Calculated properties

(110)-oriented copper diphosphide surface (P21/c), film thickness 10.6 Å by r2SCAN+D3(BJ) (remark: doubtful: it includes the strain energy of another functional's geometry) -> E_surf 1.09 J m⁻²
(100)-oriented Ta2WMo2 surface (C2/m), film thickness 6.5 Å by DFT-PBEsol -> E_surf 3.40 J m⁻²
(11-20)-oriented ZrWC2 surface (P-6m2), film thickness 4.6 Å by PET-OMat-S (machine-learned potential) -> E_surf 2.94 J m⁻²
InGaAsSb (P3m1), (11-20) surface, 6.4 Å film by DFT-PBEsol -> E_surf 0.38 J m⁻²
(001)-oriented orthorhombic lithium superoxide surface, film thickness 6.6 Å by DFT-PBEsol (remark: doubtful: it includes the strain energy of another functional's geometry) -> E_surf 0.45 J m⁻²
hcp Li (P63/mmc), (0001) surface, 12.7 Å film by RPBE -> E_surf 0.54 J m⁻²
(100)-oriented TaNbN surface (P4/nmm), film thickness 4.7 Å by DFT-PBE (remark: doubtful: it includes the strain energy of another functional's geometry) -> E_surf 2.45 J m⁻²
Cd5Se3Te2 (Imm2), (100) surface, 9.0 Å film by bond-order (force field) -> E_surf 0.65 J m⁻²
(110)-oriented PtAl4 surface (I4/m), film thickness 13.1 Å by DFT-PBEsol -> E_surf 0.84 J m⁻²
(010)-oriented Ba2InBi surface (Amm2), film thickness 5.3 Å by PET-OMat-S (machine-learned potential) -> E_surf 0.41 J m⁻²
(110)-oriented FePtNi2 surface (Pmmm), film thickness 4.1 Å by EAM (force field) -> E_surf 2.22 J m⁻²
(100)-oriented LiLaSb2 surface (P4/nmm), film thickness 4.3 Å by vdW-DF-cx (remark: doubtful: it includes the strain energy of another functional's geometry) -> E_surf 1.02 J m⁻²
quartz (silicon dioxide) (P3121), (0001) face, film thickness 12.7 Å by DFT-PBE (remark: doubtful: it includes the strain energy of another functional's geometry) -> E_surf 2.29 J m⁻²; vs experiment: SiO2 (quartz, P3121): mean surface energy 0.78 J/m² (powder)
(11-20)-oriented wurtzite cadmium(II) oxide surface, film thickness 5.5 Å by DFT-PBEsol -> E_surf 0.87 J m⁻²; vs experiment: CdO (Fm-3m): mean surface energy 0.5 J/m² (rough surface enthalpy from heat of dissolution of powder, heat of solution calorimetry)
(110)-oriented WMoGeSi3 surface (P4mm), film thickness 9.1 Å by PET-MAD-S 1.6 (machine-learned potential) -> E_surf 2.01 J m⁻²
(001)-oriented barium tellurite surface (P21/m), film thickness 13.5 Å by SCAN (remark: doubtful: it includes the strain energy of another functional's geometry) -> E_surf 0.22 J m⁻²
(010)-oriented In6P3Sb2As surface (Cm), film thickness 13.0 Å by SevenNet-0 (machine-learned potential) -> E_surf 0.32 J m⁻²
(10-10)-oriented 2H-elemental silver surface, film thickness 14.9 Å by SCC-DFTB (tight binding) -> E_surf 1.10 J m⁻²; vs experiment: Ag (Fm-3m): mean surface energy 1.14 J/m²
ZnTe (F-43m), (110) surface, 8.7 Å film by DFT-r2SCAN -> E_surf 0.32 J m⁻²; vs experiment: surface energy 0.56 J/m² ((110) face, fracture energy, fracture experiments)
WMo (Cmmm), (010) surface, 9.0 Å film by DFT-PBE -> E_surf 3.04 J m⁻²
BaZn2P2 (I4/mmm), (101) surface, 3.8 Å film by optB88-vdW (remark: doubtful: it includes the strain energy of another functional's geometry) -> E_surf 0.77 J m⁻²
(11-20)-oriented In4AlP3As2 surface (R3m), film thickness 4.2 Å by DFT-PBEsol -> E_surf 0.52 J m⁻²
(100)-oriented TiIrO4 surface (Cmmm), film thickness 9.5 Å by DFT-PBE (remark: doubtful: it includes the strain energy of another functional's geometry) -> E_surf 1.36 J m⁻²
(11-20)-oriented IGZO surface (R3m), film thickness 6.6 Å by DFT-PBEsol -> E_surf 1.09 J m⁻²
(11-20)-oriented MgZnO2 surface (P3m1), film thickness 9.8 Å by DFT-PBE (remark: doubtful: it includes the strain energy of another functional's geometry) -> E_surf 1.14 J m⁻²
(11-20)-oriented InAu2Bi surface (P-6m2), film thickness 6.6 Å by DFT-r2SCAN (remark: doubtful: it includes the strain energy of another functional's geometry) -> E_surf 0.64 J m⁻²
(110)-oriented L10 iron platinum surface, film thickness 5.7 Å by MEAM (force field) -> E_surf 2.76 J m⁻²
SnS2 (Fd-3m), (001) surface, 10.5 Å film by DFT (LDA) (remark: doubtful: it includes the strain energy of another functional's geometry) -> E_surf 0.50 J m⁻²
(11-20)-oriented TaWN2 surface (P3m1), film thickness 9.1 Å by vdW-DF2 (remark: doubtful: it includes the strain energy of another functional's geometry) -> E_surf 0.64 J m⁻²
(100)-oriented GeSiN2O surface (P21), film thickness 4.8 Å by MACE-MPA-0 (machine-learned potential) -> E_surf 1.51 J m⁻²
(001)-oriented rock-salt indium(III) phosphide surface, film thickness 10.9 Å by DFT-PBEsol -> E_surf 0.43 J m⁻²; vs experiment: InP (F-43m): surface energy 0.86 J/m² (single crystal, (110) face, indentation bend fracture)
(110)-oriented half-Heusler TiNiSi surface, film thickness 9.8 Å by SevenNet-l3i5 (machine-learned potential) -> E_surf 1.90 J m⁻²